Simulation summary

1. aqueous-phase scission of the silicon–nitrogen bond in Si(OH)$_3$-NHCH$_3$ (a molecular model for SiCN) by HF, extra explicit waters: 3, etchant: 1 M, mechanism: associative: LC-ωPBE-D3(BJ)/SMD//B3LYP-D4 (remark: this method missed its lab check; ωB97M-V's Si-N barriers are far below those from measured etch rates) Gibbs energy of activation at 25 °C taken as the largest increase from the reactants or any preceding minimum 27.4 kJ/mol, base-10 logarithm of the per-bond Eyring rate in s⁻¹ at 25 °C and an etchant concentration of 1 mol L⁻¹ 8.0
2. rupture of the Si–N linkage of Si(NH$_2$)(OH)$_2$–NHSiH$_3$ (a molecular model of silicon nitride) on reaction with the F⁻ ion in water, extra explicit waters: 3, etchant: 1 M, mechanism: associative: PBE0-D3(BJ)/SMD//B3LYP-D4 (remark: this method missed its lab check; ωB97M-V's Si-N barriers are far below those from measured etch rates) Gibbs energy of activation at 25 °C taken as the largest increase from the reactants or any preceding minimum 65.3 kJ/mol, base-10 logarithm of the per-bond Eyring rate in s⁻¹ at 25 °C and an etchant concentration of 1 mol L⁻¹ 1.3
3. Si-Ge scission by HF with HCl (aqueous, SiGe modeled as the cluster Si(GeH$_3$)(OH)$_2$-GeH$_3$), microsolvated by 3 additional H2O, c(preassociated etchant) = 1 mol/L, competing associative path, not the lowest path found: r2SCAN-D4/SMD//B3LYP-D4 (remark: this method missed its lab check; ωB97M-V's barriers for Ge and SiGe are far above those from measured etch rates) Gibbs energy of activation at 25 °C taken as the largest increase from the reactants or any preceding minimum 79.2 kJ/mol
4. attack by HF(aq) on the SiON model cluster Si(OSiH$_3$)$_3$-NHSiH$_3$ with rupture of the Si–N bond, extra explicit waters: 3, etchant: 1 M, mechanism: associative: ωB97M-V/SMD//B3LYP-D4 (remark: this method missed its lab check; ωB97M-V's Si-N barriers are far below those from measured etch rates) Gibbs energy of activation at 25 °C taken as the largest increase from the reactants or any preceding minimum 57.9 kJ/mol, base-10 logarithm of the per-bond Eyring rate in s⁻¹ at 25 °C and an etchant concentration of 1 mol L⁻¹ 2.7, common logarithm of the per-bond second-order rate constant k$_2$ in L mol⁻¹ s⁻¹ (Eyring theory, 25 °C, infinite dilution) 2.7
5. aqueous cleavage of the Si-O bond of Si(OSiH3)2(SiH3)-OSiH3 (a cluster model of silicon's native oxide) by HF with H3O⁺, microsolvated by 3 additional H2O, c(preassociated etchant) = 1 mol/L, associative path: LC-ωPBE-D3(BJ)/SMD//B3LYP-D4 (remark: this method missed its lab check) Gibbs energy of activation at 25 °C taken as the largest increase from the reactants or any preceding minimum 64.9 kJ/mol, log10 of the Eyring rate constant per bond (s⁻¹) at 25 °C and 1 M preassociated etchant 1.4
6. silicon–carbon bond rupture by OH⁻ together with N(CH$_3$)$_4$⁺ in water for the Si(OSiH$_3$)$_3$–CH$_3$ cluster representing a low-k organosilicate, microsolvated by 3 additional H2O, c(preassociated etchant) = 1 mol/L, associative path: r2SCAN-D4/SMD//B3LYP-D4 (remark: this method missed its lab check) Gibbs energy of activation at 25 °C taken as the largest increase from the reactants or any preceding minimum 128.2 kJ/mol, log10 of the Eyring rate constant per bond (s⁻¹) at 25 °C and 1 M preassociated etchant -9.7
7. Ge-Si scission by HF with HCl (aqueous, SiGe modeled as the cluster Ge(SiH$_3$)(OH)$_2$-SiH$_3$), microsolvated by 3 additional waters, 1 M etchant with its components preassociated, direct no-adduct channel other than the lowest identified: ωB97M-V/SMD//B3LYP-D4 (remark: this method missed its lab check; ωB97M-V's barriers for Ge and SiGe are far above those from measured etch rates) Gibbs energy of activation at 25 °C taken as the largest increase from the reactants or any preceding minimum 158.7 kJ/mol
8. the aqueous oxidation of the Si-Si bond of Si(SiH3)2(OH)-SiH3 (a cluster model of silicon) by H2O2, 6 further explicit waters, etchant at 1 mol/L, multistep oxidation: PBE0-D3(BJ)/SMD//B3LYP-D4 (remark: this method missed its lab check) Gibbs energy of activation at 25 °C taken as the largest increase from the reactants or any preceding minimum 82.6 kJ/mol, base-10 logarithm of the per-bond Eyring rate in s⁻¹ at 25 °C and an etchant concentration of 1 mol L⁻¹ -1.7
9. neutral hydrolysis of the Si–H bond of SiGe in aqueous media (cluster model: Si(GeH$_3$)F$_2$–H), competing associative path, not the lowest found, 3 extra explicit waters, pure water: ωB97M-V/SMD//B3LYP-D4 (remark: this method missed its lab check; rough, as a constrained structure stands in for a saddle) Gibbs energy of activation at 25 °C taken as the largest increase from the reactants or any preceding minimum 72.2 kJ/mol
10. the aqueous oxidation of the Ge-Si bond of GeH3-SiH3 (a cluster model of SiGe) by H2O2, 3 further explicit waters, etchant at 1 mol/L, multistep oxidation: LC-ωPBE-D3(BJ)/SMD//B3LYP-D4 (remark: this method missed its lab check; ωB97M-V's barriers for Ge and SiGe are far above those from measured etch rates) Gibbs energy of activation at 25 °C taken as the largest increase from the reactants or any preceding minimum 157.1 kJ/mol, base-10 logarithm of the per-bond Eyring rate in s⁻¹ at 25 °C and an etchant concentration of 1 mol L⁻¹ -14.7
11. HF-promoted hydrolytic cleavage of the B–F bond in the [B(OH)F$_2$-F]⁻ anion in water, dissociative mechanism, 3 additional explicit waters, etchant concentration 1 mol/L: ωB97M-V/C-PCM//B3LYP-D4 (remark: this method missed its lab check; rough, as its top isn't a saddle) Gibbs energy of activation at 25 °C taken as the largest increase from the reactants or any preceding minimum 82.5 kJ/mol, base-10 logarithm of the per-bond Eyring rate in s⁻¹ at 25 °C and an etchant concentration of 1 mol L⁻¹ -1.7
12. NH$_3$-facilitated splitting of the Si–N linkage of Si(NHSiH$_3$)$_2$(OH)-NHSiH$_3$ (a molecular model of silicon nitride) by water in aqueous media, extra explicit waters: 3, etchant: 1 M, mechanism: associative: LC-ωPBE-D3(BJ)/SMD//B3LYP-D4 (remark: this method missed its lab check; ωB97M-V's Si-N barriers are far below those from measured etch rates) Gibbs energy of activation at 25 °C taken as the largest increase from the reactants or any preceding minimum 67.9 kJ/mol, base-10 logarithm of the per-bond Eyring rate in s⁻¹ at 25 °C and an etchant concentration of 1 mol L⁻¹ 0.9
13. Ga–N bond-breaking reaction in the etching of GaN by aqueous HF$_2$⁻ with NH$_4$⁺, modeled by the Ga(OH)$_2$(H$_2$O)-NHGa(OH)$_2$(H$_2$O) cluster, explicit solvation by 3 extra waters, 1 molar etchant in preassociated form, bond from metal to entering group formed first: r2SCAN-D4/SMD//B3LYP-D4 (remark: this method missed its lab check; the metal has fewer neighbors than in many solids, so may react far more easily than its film; the metal may hold too few waters; ωB97M-V's barriers on metals are below measured ones; forms with a further bridge, which can be much lower, were left out) overall free-energy barrier ΔG‡ (25 °C, largest climb from the reactants or any earlier minimum, even an off-pathway one) 66.3 kJ/mol, log10 of the Eyring rate constant per bond (s⁻¹) at 25 °C and 1 M preassociated etchant 1.2
14. aqueous-phase scission of the zirconium–oxygen bond in ZrF$_3$-OZr(OH)$_3$ (a molecular model for ZrO$_2$) by HCl, explicit solvation by 3 extra waters, 1 molar etchant in preassociated form, bond from metal to entering group formed first: r2SCAN-D4/SMD//B3LYP-D4 (remark: this method missed its lab check; the metal has fewer neighbors than in many solids, so may react far more easily than its film; the metal may hold too few waters; ωB97M-V's barriers on metals are below measured ones; forms with a further bridge, which can be much lower, were left out) overall free-energy barrier ΔG‡ (25 °C, largest climb from the reactants or any earlier minimum, even an off-pathway one) 57.5 kJ/mol, log10 of the Eyring rate constant per bond (s⁻¹) at 25 °C and 1 M preassociated etchant 2.7
15. cleavage of the Ge–Sn bond by aqueous F⁻ in the Ge(OH)$_3$-SnH$_3$ cluster model of GeSn, plus 3 explicit H2O, etchant conc. 1 M, proceeding associatively on a path other than the lowest found: r2SCAN-D4/SMD//B3LYP-D4 (remark: this method missed its lab check) Gibbs energy of activation at 25 °C taken as the largest increase from the reactants or any preceding minimum 105.0 kJ/mol
16. Ge–H cleavage reaction of Ge(OH)$_3$-H with OH⁻ in water, plus 3 explicit H2O, etchant conc. 1 M, proceeding associatively on a path other than the lowest found: ωB97M-V/SMD//B3LYP-D4 (remark: this method missed its lab check; ωB97M-V's barriers for Ge and SiGe are far above those from measured etch rates) Gibbs energy of activation at 25 °C taken as the largest increase from the reactants or any preceding minimum 110.1 kJ/mol
17. hydrolysis of the Ge–N bond by liquid water in the Ge(OH)$_3$-NHGe(OH)$_3$ cluster model of an oxidized germanium nitride surface, competing associative path, not the lowest found, 3 extra explicit waters, pure water: ωB97M-V/C-PCM//B3LYP-D4 (remark: this method missed its lab check) Gibbs energy of activation at 25 °C taken as the largest increase from the reactants or any preceding minimum 66.2 kJ/mol
18. Si-O bond breaking by H2O in the water-solvated SiF$_3$-OSi(OSiH$_3$)$_3$ cluster model of SiO$_2$, associative pathway in pure water, 3 extra explicit H2O: PBE0-D3(BJ)/SMD//B3LYP-D4 (remark: this method missed its lab check) Gibbs energy of activation at 25 °C taken as the largest increase from the reactants or any preceding minimum 38.2 kJ/mol, log10 k (Eyring, per bond, k in s⁻¹, 25 °C, pure water) 6.1
19. aqueous cleavage of the Si-N bond of SiCl(OH)2-NHSiH3 (a cluster model of nitride with leftover Cl) by HF, extra explicit waters: 3, etchant: 1 M, mechanism: associative: ωB97M-V/SMD//B3LYP-D4 (remark: this method missed its lab check; ωB97M-V's Si-N barriers are far below those from measured etch rates) Gibbs energy of activation at 25 °C taken as the largest increase from the reactants or any preceding minimum 42.8 kJ/mol, base-10 logarithm of the per-bond Eyring rate in s⁻¹ at 25 °C and an etchant concentration of 1 mol L⁻¹ 5.3, common logarithm of the per-bond second-order rate constant k$_2$ in L mol⁻¹ s⁻¹ (Eyring theory, 25 °C, infinite dilution) 5.3
20. aqueous-phase oxidation of Ge(SiH$_3$)(OH)$_2$-SiH$_3$ (a model cluster for SiGe) with H$_2$O$_2$ at the Ge-Si bond, 3 further explicit waters, etchant at 1 mol/L, a second alternative to the lowest path found, multistep oxidation: LC-ωPBE-D3(BJ)/SMD//B3LYP-D4 (remark: this method missed its lab check; ωB97M-V's barriers for Ge and SiGe are far above those from measured etch rates) Gibbs energy of activation at 25 °C taken as the largest increase from the reactants or any preceding minimum 126.1 kJ/mol
21. acid-promoted hydrolysis of the Si–C linkage in Si(OH)$_3$–CH$_2$SiH$_3$ (model compound for SiC or SiCO) with aqueous H$_3$O⁺, explicit solvation by 2 further H2O, 1 mol dm⁻³ etchant, direct mechanism involving no adduct, as an alternative to the lowest route found: ωB97M-V/SMD//B3LYP-D4 (remark: this method missed its lab check; probably too high, as the hydronium must stay beside the bond) Gibbs energy of activation at 25 °C taken as the largest increase from the reactants or any preceding minimum 150.6 kJ/mol
22. Ge-N bond breaking at the oxidized surface of germanium nitride (modeled by the cluster Ge(OH)$_3$-NH$_2$) by an aqueous F⁻ etchant, extra explicit waters: 3, etchant: 1 M, mechanism: associative: PBE0-D3(BJ)/SMD//B3LYP-D4 (remark: this method missed its lab check) Gibbs energy of activation at 25 °C taken as the largest increase from the reactants or any preceding minimum 37.2 kJ/mol, base-10 logarithm of the per-bond Eyring rate in s⁻¹ at 25 °C and an etchant concentration of 1 mol L⁻¹ 6.3
23. the aqueous oxidation of the Ga-N bond of Ga(OH)2(H2O)-NH2 (a cluster model of GaN) by H2O2, 3 further explicit waters, etchant at 1 mol/L, multistep oxidation: ωB97M-V/C-PCM//B3LYP-D4 (remark: this method missed its lab check; probably too high, as this functional overestimates saddles with a long O-O bond; the metal has fewer neighbors than in many solids, so may react far more easily than its film; the metal may hold too few waters; ωB97M-V's barriers on metals are below measured ones) Gibbs energy of activation at 25 °C taken as the largest increase from the reactants or any preceding minimum 155.3 kJ/mol, base-10 logarithm of the per-bond Eyring rate in s⁻¹ at 25 °C and an etchant concentration of 1 mol L⁻¹ -14.4
24. aqueous cleavage of the Si-O bond of Si(OSi(OH)3)2(OH)-OSi(OH)3 (a cluster model of SiO2) by HF, extra explicit waters: 3, etchant: 1 M, mechanism: associative: r2SCAN-D4/SMD//B3LYP-D4 (remark: this method missed its lab check) Gibbs energy of activation at 25 °C taken as the largest increase from the reactants or any preceding minimum 53.1 kJ/mol, base-10 logarithm of the per-bond Eyring rate in s⁻¹ at 25 °C and an etchant concentration of 1 mol L⁻¹ 3.5